an O vacancy holding one H in amorphous In-Ga-Zn oxide (In:Ga:Zn = 10:1:1), mean over sites by DD-PBE0 + transition-state theory with r2SCAN prefactors (remark: a learned potential made the glass; not checked against measurements; in r2SCAN it would probably ionise first at some sites) → log10 hopping rate [s⁻¹], metal-bound H to OH, lowest-Ea hop, charge state +1, 100 °C -1.0, log10 hopping rate [s⁻¹], metal-bound H to OH, lowest-Ea hop, charge state +1, 250 °C 3.1, log10 hopping rate [s⁻¹], metal-bound H to OH, lowest-Ea hop, charge state +1, 400 °C 5.4
unimolecular decomposition of POCl3(g) to POCl2(g) and Cl(g) by B2GP-PLYP-D3(BJ)//ωB97X-D3(BJ) (remark: not checked against measurements) → bond strength (BDE, 0 K) 3.59 eV
w-BeO:Mg with Mg at 50% of cation sites, stress-free, one quasi-random Be24Mg24O48 cell by r²SCAN (remark: not checked against measurements) → unit-cell edge length a 3.048 angstrom, cell parameter c 4.541 angstrom
amorphous SiO2 with 4.1 OH per nm², HfCl4 adsorbed on a full inhibitor layer of bis(dimethylamino)dimethylsilane (bound by SiMe2(NMe2)2 + H* → SiC4H12N* + C2H7N; 2.1 per nm²), 1.45 nm² cell by transition-state theory on optB88-vdW//r2SCAN+rVV10 (remark: not checked against measurements; one patch of a glass that a learned potential made; the slab has a lower form; with estimated vibrations) → Arrhenius parameter Ea of molecular desorption at 250 °C 1.00 eV, lg(k_des/s⁻¹), molecular desorption, T = 150 °C 6.0, lg(k_des/s⁻¹), molecular desorption, T = 250 °C 8.3, lg(k_des/s⁻¹), molecular desorption, T = 350 °C 9.9
gaseous FeCp(OH), name: (cyclopentadienyl)(hydroxo)iron by binary-encounter-Bethe (BEB) theory on Hartree-Fock orbitals with an ωB97M-V threshold (remark: not checked against measurements; its ionization threshold is unsure; Hartree-Fock's electronic state may differ from DFT's) → peak total electron-impact ionisation cross-section 15.2 Å², energy of the electron-impact ionisation cross-section maximum 82 eV
gas-phase dissociative electron attachment e⁻ + MoCl5(SMe) → MoCl5⁻ + SMe by r2SCAN-D4//ωB97X-D3(BJ) (remark: not checked against measurements) → 0 K thermochemical limit for the reaction -3.05 eV
Ti(CH3)2Cp adsorbed on Si-terminated C54-TiSi2(111) by rev-vdW-DF2 (remark: some starts fell apart, so it may be short-lived) → d(Ti_ads–Si_surf), shortest 2.75 angstrom, shortest bond from adsorbate Ti to surface Ti 2.85 angstrom, d(C_ads–Si_surf), shortest 1.97 angstrom, largest Ti-C bond length inside the adsorbate 2.54 angstrom, Ti-H bond length of the adsorbed species 2.06 angstrom, C–C bond distance in the adsorbate 1.42 angstrom
NO(ads) on Ru(10-15) by rev-vdW-DF2 → d(N_ads–Ru_surf), shortest 1.99 angstrom, d(O_ads–Ru_surf), shortest 2.19 angstrom, N-O bond length of the adsorbed species 1.41 angstrom
the aqueous equilibrium [Ge(OH)5]⁻ + H2O ⇌ [Ge(OH)6]²⁻ + H⁺ by PBE0-D3(BJ)/SMD//B3LYP-D4 with no outer waters and a literature proton hydration energy (remark: the same calculation in ωB97M-V/SMD missed its lab check; the method's mean absolute error on like measurements is 4.1 log units) → ionisation constant pKa at 25 °C 22.8
the gas-phase insertion MoO2Cl2 + SiF2 → MoO2(SiClF2)Cl by ωB97X-D3(BJ) (remark: a species has a lower, rearranged form) → molar reaction entropy ΔrS at T = 298 K and p = 1 bar -152.9 J/(mol K), ΣZPE(products) − ΣZPE(reactants) 6.5 kJ/mol
Ti(NEtMe)4 adsorbed on bare Cu(111), coverage 0.67 per nm², intact by r2SCAN+rVV10 (remark: this method missed its lab check) → adsorption energy, negative when adsorption is favourable -1.63 eV
Al8Mo3 [C2/m], V_Al–V_Mo complex, cell with β = 101° by RPBE (remark: the same calculation in r2SCAN missed its lab check on diffusion in compounds; a lower path may exist; uses lower magnetic states in which it wasn't relaxed) → migration energy Em (∥ b) 2.93 eV, activation energy Q for diffusion ∥ b, defect formation energy plus migration barrier, stoichiometric compound at 300 °C 5.74 eV, b-direction migration barrier Em (reference: lowest metastable intermediate on the path) 2.52 eV, activation energy for migration along [001] 3.46 eV, Q∥c (formation plus migration), stoichiometric crystal at 300 °C 6.26 eV, Em (∥ c) from the lowest metastable minimum on the path 3.09 eV
4H-SiC [P63mc], interstitial C next to interstitial H, 4H polytype, charge 0, spin 1/2, about Cs symmetry, nucleus: C with 4 Si at 1.88 to 1.91 Å, 3.01 Å from the atom with the most spin, mean of 2 alike by HSE06 → principal ¹³C hyperfine coupling constant of smallest magnitude 16.3 MHz, principal ¹³C hyperfine coupling constant of intermediate magnitude 16.4 MHz, ¹³C hyperfine principal value Azz (largest in magnitude) 21.7 MHz, core-polarization correction to the ¹³C Fermi-contact hyperfine coupling -1.18 MHz
gas-phase oxidative addition WCp2 + CH4 → WH(CH3)Cp2 by ωB97X-D3(BJ) → W Hirshfeld charge (first reactant) 0.20 e, length of the reacting C–H bond in the second reactant 1.10 angstrom, Mayer's bond order for the reacting carbon-hydrogen bond in the second-listed reactant 1.00, Hirshfeld charge of the carbon atom in the second reactant -0.17 e
the aqueous cleavage of the Si-O bond of SiF3-OSiH3 (a cluster model of SiO2) by HF with HCl, 3 further explicit waters, etchant at 1 mol/L, its parts already together, associative path by DLPNO-CCSD(T)/CBS//B3LYP-D4 plus ωB97M-V/SMD solvation (remark: this method missed its lab check) → maximum Gibbs energy rise from the reactants or any minimum to a later transition state at 25 °C 44.2 kJ/mol, log10 of the pseudo-first-order Eyring rate constant per bond in s⁻¹ at 25 °C and 1 mol/L preassociated etchant 5.1
gas-phase reaction Ni(CH2CHCH2)Cp → NiHCp + CH2CCH2 by transition-state theory on ωB97M-V//PBE0-D3(BJ) with Lindemann falloff (remark: this method missed its lab check on main-group rates; the saddle lies below the separated products; unsure, as CCSD(T) disagrees; a bond opens before this saddle, over an unknown barrier; the products need a change of spin) → log10 of the upper-bound rate coefficient in s⁻¹ (300 °C, 100 Pa N2 buffer gas) -2.6
an O vacancy with added F near the interface of Al2O3 on Al0.25Ga0.75N(0001), 0.8 Å into the amorphous Al2O3 from interface 1, the Ga face, (0001), of Al0.25Ga0.75N against Al2O3 by HISS (remark: one site in one model; shallow levels aren't counted) → charge state stable throughout the band gap of Al0.25Ga0.75N 1 e
β-silicon nitride, Ti_Si-v_N associate, charge -2, spin 1/2, on the N site with 3 Si at a mean 1.74 Å, about Cs symmetry, nucleus: Ti with 3 N at 2.00 to 2.02 Å, part of the defect and with the most spin by PBEsol on HSE06 geometries (remark: transition-metal guests' couplings missed their lab check; much of the isotropic part may be the PAW potential's error; the orbital term is left out, and may be large) → isotropic part of the ⁴⁷Ti hyperfine tensor 19.1 MHz
splitting of CH3CCHC* into CH3C* + CHC* on the mixed nickel/silicon-terminated NiSi(111) surface by rev-vdW-DF2 → d(C–C) at the saddle point for the bond being cleaved 2.73 angstrom, TS imaginary mode frequency with a frozen slab (absolute value) 106 1/cm, net Bader charge on the adsorbate in the activated complex -2.99 e, zero-point energy correction to the forward activation energy -0.11 eV
H–Ge(100)(2×1) with one Ge–H bond per dimer atom, band of the torsion of CH3 bonded to N (4 modes per cell) at the reacting site after the step Ge-H* + Hf(NEtMe)4 → Ge-Hf(NEtMe)3* + HNEtMe, 1.3 nm² cell by PBEsol (remark: not checked against measurements; the product may have lower forms) → out-of-plane IR intensity per cell 6.1 km/mol
MoSi2, (2 1 -3) surface, C11b structure, unreconstructed, vicinal to (110) by r2SCAN+rVV10 on rescaled PBEsol geometries (remark: not checked against measurements) → work function Φ 4.24 eV
the gas-phase dissociative electron attachment e⁻ + Me2NNH2 → NMe2 + NH2⁻, parent molecule: 1,1-dimethylhydrazine by r2SCAN-D4//ωB97X-D3(BJ) (remark: not checked against measurements) → 0 K thermochemical limit for the reaction 1.71 eV
isolated neutral Cl–As diatomic system, lowest electronic state found, relative to the separate atoms by scalar-relativistic MP2 (remark: not checked against measurements) → E_int at R = 0.9 Å 145.6 eV, E_int at R = 1 Å 96.49 eV, E_int at R = 1.1 Å 63.04 eV, E_int at R = 1.2 Å 40.03 eV, E_int at R = 1.3 Å 24.46 eV, E_int at R = 1.4 Å 14.13 eV
monoclinic Hf0.5Zr0.5O2, space group P21/c, doped with aluminum (12.5% of cation sites) and containing 3.12% compensating oxygen vacancies, stress-free, one quasi-random Hf14Zr14Al4O62 cell by HSE06 → average clamped static dielectric constant 17.9, smallest principal static relative permittivity, strain-clamped 15.3, intermediate principal value of the clamped static dielectric tensor 19.0, largest principal static dielectric constant at fixed strain 19.5
amorphous form of InGaZnO4, O atom (neighbours Ga at 1.87 Å (which has 4 O), Ga at 1.92 Å (5 O), In at 2.09 Å (5 O); 2.91 Å from the defect) at an O vacancy (charge 0; the missing O was bonded to 2 In and 1 Ga; nearest metals In at 1.4 Å, Ga at 1.7 Å, In at 2.2 Å, Ga at 3.7 Å and Ga at 3.7 Å), 1 eV broadening, energy scale calibrated to ZnO's measured peak by r2SCAN with a full core hole (remark: such values missed their lab check; a learned potential made the glass) → photon energy at which the O K-edge absorption cross section first reaches 0.25 Mb 531.57 eV, center of mass of the O K-edge XAS spectrum between 528 and 548 eV 538.49 eV, energy position of peak 1 of 2 in the O K-edge X-ray absorption near-edge structure 535.6 eV, O K-edge absorption peak energy (2nd of 2 peaks) 541.8 eV
hydrogenated a-SiC containing 42 atom % H (Si40C44H60 supercell), reaction Si-CH3 + H2O → Si-OH + CH4 of one molecule with one Si-CH3 bond, at one 1.89 Å bond picked as typical, with the attacked Si bonded to 4 C, and the leaving C to 3 H and 1 Si at angles of 104°, 109° and 122° to the bond by r2SCAN+rVV10 (remark: not checked against measurements; the glass is a bond-switching model) → encounter complex energy relative to the infinitely separated molecule and glass -0.43 eV
gold [Fm-3m], free-standing (110) slab, 3.06 nm thick,, 21 atomic layers by r²SCAN (remark: this method missed its lab check on elements' work functions) → work function Φ 4.96 eV
Ir_1 on Rh(110) by transition-state theory on RPBE with PBEsol's prefactor (remark: the same calculation in r2SCAN+rVV10 missed its lab check on barriers; functionals disagree on its spin) → jump rate per path in the next-easiest direction after the easiest at 25 °C 9.9e-15 s⁻¹, jump rate per path in the next-easiest direction after the easiest at 100 °C 1.8e-09 s⁻¹, jump rate per path in the next-easiest direction after the easiest at 250 °C 0.0018 s⁻¹, jump rate per path in the next-easiest direction after the easiest at 400 °C 3.7 s⁻¹
iridium [Fm-3m], Sn_Ir at the ISF on the (111) plane by RPBE on r2SCAN geometries (remark: not checked against measurements) → segregation energy at the site closest to the fault plane (negative = bound) -0.259 eV
gas-phase reaction ZnCl(NEt2) → ZnCl(NHEt) + C2H4 by ωB97M-V//PBE0-D3(BJ) (remark: not checked against measurements) → 298 K reaction enthalpy 82.7 kJ/mol, ΔrG (298 K, 1 bar) 31 kJ/mol, ΔrG (500 K, 1 bar) -5 kJ/mol, ΔrG (700 K, 1 bar) -41 kJ/mol
α-alumina, Ta_i, charge +3, atom: Al with 3 O at 1.76 Å, 2.5 Å from the defect by r2SCAN ΔSCF (remark: such values missed their lab check, which had only other elements) → Al 2p binding energy shift with respect to the pristine bulk -0.47 eV, initial-state Al 2p binding-energy shift with respect to the pristine crystal 0.08 eV, core-hole screening component of the aluminum 2p XPS chemical shift vs. the defect-free crystal -0.55 eV
CsCl-type NiAl(110) / 4 atomic planes of bcc W(110) / CsCl-type NiAl(110) junction, listed from the bottom up, matched at 4:6:4 surface cells, strained by up to 2.9%, each crystal's close-packed rows turned from the last one's by 16° then 16° by r²SCAN (remark: an idealized interface) → interlayer spacing (between the lower NiAl and the W) 2.27 Å, minimum interatomic distance d_min(Al–W) from the lower NiAl slab to the W layer 2.69 angstrom, minimum interatomic distance d_min(Ni–W) from the lower NiAl slab to the W layer 2.58 angstrom